r2SCAN on HSE06 geometries gives interstitial K in α-quartz SiO2 (space group P3221) (charge 0, spin 1/2, about C1 symmetry, nucleus: O with 2 Si at 1.58 to 1.68 Å, 1.68 Å from the atom with the most spin) (remark: this charge is never the stable one; in a test radical the isotropic part was over 25% off the all-electron value) an isotropic ¹⁷O hyperfine constant A_iso of -141 MHz and a ¹⁷O dipolar hyperfine coupling T (A∥ = a_iso + 2T) of -14.5 MHz.